Calculated properties

1. gas-phase reaction TaCl4(O2CH) → TaCl4 + O2CH: a collision-limit estimate on CCSD(T)//PBE0-D3(BJ) (remark: not checked against measurements; a large T1 diagnostic; the program warned about an electronic state) upper bound on log10(k∞/s⁻¹) at 200 °C -26.4, upper bound on log10(k∞/s⁻¹) at 300 °C -18.4, upper bound on log10(k∞/s⁻¹) at 400 °C -12.8
2. gas-phase reaction Hf(NMe2)3(acac) → Hf(NMe2)2(acac) + NMe2, acac: acetylacetonato: a collision-limit estimate on ωB97M(2)//PBE0-D3(BJ) (remark: not checked against measurements) upper bound on log10(k∞/s⁻¹) at 200 °C -14.9, upper bound on log10(k∞/s⁻¹) at 300 °C -8.8, upper bound on log10(k∞/s⁻¹) at 400 °C -4.4
3. gas-phase reaction [Be(OMe)2]2 → 2 Be(OMe)2: a collision-limit estimate on ωB97M(2)//PBE0-D3(BJ) (remark: not checked against measurements) upper bound on log10(k∞/s⁻¹) at 200 °C -4.6, upper bound on log10(k∞/s⁻¹) at 300 °C -0.1, upper bound on log10(k∞/s⁻¹) at 400 °C 3.0
4. gas-phase reaction HfCl3(OSiH3) → HfCl2(OSiH3) + Cl: a collision-limit estimate on PBE0-D3(BJ) (remark: not checked against measurements) upper bound on log10(k∞/s⁻¹) at 200 °C -38.3, upper bound on log10(k∞/s⁻¹) at 300 °C -28.6, upper bound on log10(k∞/s⁻¹) at 400 °C -21.7
5. gas-phase reaction [Zn(OMe)2]2 → 2 Zn(OMe)2: a collision-limit estimate on ωB97M-V//PBE0-D3(BJ) (remark: not checked against measurements) upper bound on log10(k∞/s⁻¹) at 200 °C 0.1, upper bound on log10(k∞/s⁻¹) at 300 °C 3.4, upper bound on log10(k∞/s⁻¹) at 400 °C 5.7
6. gas-phase reaction MoCl5(NH3) → MoCl5 + NH3: a collision-limit estimate on ωB97M-V//PBE0-D3(BJ) (remark: not checked against measurements) upper bound on log10(k∞/s⁻¹) at 200 °C 6.0, upper bound on log10(k∞/s⁻¹) at 300 °C 8.0, upper bound on log10(k∞/s⁻¹) at 400 °C 9.4
7. gas-phase reaction Nb(SiH3)Cl4 → NbCl4 + SiH3: a collision-limit estimate on ωB97M(2)//PBE0-D3(BJ) (remark: not checked against measurements) upper bound on log10(k∞/s⁻¹) at 200 °C 2.5
8. the gas-phase reaction BMe2(O2CH) → BMe2 + O2CH: a collision-limit estimate on CCSD(T)//PBE0-D3(BJ) (remark: not checked against measurements; a large T1 diagnostic; the program warned about an electronic state) upper bound on log10(k∞/s⁻¹) at 200 °C -41.2, upper bound on log10(k∞/s⁻¹) at 300 °C -30.4, upper bound on log10(k∞/s⁻¹) at 400 °C -22.8
9. gas-phase reaction Sn(OAc)2 → Sn(OAc) + OAc: a collision-limit estimate on ωB97M(2)//PBE0-D3(BJ) (remark: not checked against measurements) upper bound on log10(k∞/s⁻¹) at 200 °C -26.5, upper bound on log10(k∞/s⁻¹) at 300 °C -18.6, upper bound on log10(k∞/s⁻¹) at 400 °C -13.0
10. gas-phase reaction InMeCl2 → InCl2 + Me: a collision-limit estimate on ωB97M(2)//PBE0-D3(BJ) (remark: not checked against measurements) upper bound on log10(k∞/s⁻¹) at 200 °C -12.0, upper bound on log10(k∞/s⁻¹) at 300 °C -6.8, upper bound on log10(k∞/s⁻¹) at 400 °C -3.1
11. gas-phase reaction [InMe2(OiPr)]2 → 2 InMe2(OiPr): a collision-limit estimate on PBE0-D3(BJ) (remark: not checked against measurements) upper bound on log10(k∞/s⁻¹) at 200 °C -1.2, upper bound on log10(k∞/s⁻¹) at 300 °C 2.7
12. gas-phase reaction LaCp2(NiPr2) → LaCp2 + NiPr2: a collision-limit estimate on PBE0-D3(BJ) (remark: not checked against measurements) upper bound on log10(k∞/s⁻¹) at 200 °C -15.7, upper bound on log10(k∞/s⁻¹) at 300 °C -9.2, upper bound on log10(k∞/s⁻¹) at 400 °C -4.7